Calculated properties

Within PBE0, Sc2O2(SO4) (I222) is found to have a magnetization M of 0.00 μB per atom.
Within DFT-PBE, rhombohedral cerium yttrium sulfide (CeYS$_{2}$) (R$\bar{3}$m) is found to have a magnetization M of 0.00 μB per atom.
hexagonal Ba$_{3}$Hf$_{3}$O$_{6}$(BO$_{3}$)$_{2}$ (P$\bar{6}$2m) was studied in DFT-PBE, where its magnetization M equals 0.00 μB per atom.
Within DFT-r2SCAN, pyrochlore WO$_{3}$ is found to have a magnetization M of 0.00 μB per atom.
trigonal gadolinium scandium tungsten oxide (GdScWO$_{6}$) (P321) was studied in r²SCAN+U (remark: the magnetic order is undecided), where its magnetization M equals 0.78 μB per atom.
orthorhombic thallium copper oxide (TlCu$_{2}$O$_{2}$) (Imma) was studied in DFT-r2SCAN, where its magnetization M equals 0.00 μB per atom.
Within r²SCAN+rVV10, LiAuI4 (C2/c) is found to have a magnetization M of 0.00 μB per atom.
Within DFT-r2SCAN, orthorhombic rubidium bismuth fluoride (RbBi$_{2}$F$_{7}$) (Cmmm) is found to have a magnetization M of 0.00 μB per atom.
Within DFT-r2SCAN, monoclinic rubidium silver niobium sulfide (RbAg$_{2}$NbS$_{4}$) (C2/m) is found to have a magnetization M of 0.00 μB per atom.
KSb(PO4)2 (C2/m) was studied in DFT-r2SCAN, where its magnetization M equals 0.00 μB per atom.
Within DFT-PBE, monoclinic iron scandium sulfide (Fe$_{2}$ScS$_{4}$) (C2/m) is found to have a magnetization M of 0.00 μB per atom.
Within r²SCAN+rVV10, rhombohedral SnAs$_{2}$Te$_{4}$ (R$\bar{3}$m) is found to have a magnetization M of 0.00 μB per atom.
Within DFT-PBE, tetragonal cesium calcium hydride (Cs$_{3}$Ca$_{2}$H$_{7}$) (I4/mmm) is found to have a magnetization M of 0.00 μB per atom.
Within r²SCAN+rVV10, beta-NaHSO$_{4}$ is found to have a magnetization M of 0.00 μB per atom.
Dy2Ir2In (P4/mbm) was studied in DFT-PBE (remark: 4f moments left out), where its magnetization M equals 0.00 μB per atom.
Within DFT-r2SCAN, hexagonal strontium rhodium silicide (SrRh$_{3}$Si$_{2}$) (P6/mmm) is found to have a magnetization M of 0.00 μB per atom.
Within DFT-r2SCAN, monoclinic calcium zirconium oxide (Ca$_{2}$ZrO$_{4}$) (P2$_{1}$/c) is found to have a magnetization M of 0.00 μB per atom.
Within HSEsol, Fr2TlScCl6 (P21/c) is found to have a magnetization M of 0.00 μB per atom.
Within r²SCAN+U, triclinic strontium iron oxide (Sr$_{3}$FeO$_{5}$) (P$\bar{1}$) is found to have a magnetization M of 0.00 μB per atom.
tetragonal chromium niobium vanadium oxide (CrNbVO$_{6}$) (P$\bar{4}$2$_{1}$m) was studied in r²SCAN+U, where its magnetization M equals 0.44 μB per atom.
Within r²SCAN+U, monoclinic silver manganese iron oxide (AgMnFeO$_{4}$) (P2/c) is found to have a magnetization M of 0.00 μB per atom.
rhombohedral tungsten carbide (W$_{10}$C$_{9}$) (R$\bar{3}$m) was studied in DFT-r2SCAN, where its magnetization M equals 0.00 μB per atom.
Within DFT-r2SCAN, orthorhombic scandium rhenium carbide (Sc$_{3}$ReC$_{4}$) (Immm) is found to have a magnetization M of 0.00 μB per atom.
Within DFT-r2SCAN, monoclinic KLiS$_{2}$O$_{7}$ (C2) is found to have a magnetization M of 0.00 μB per atom.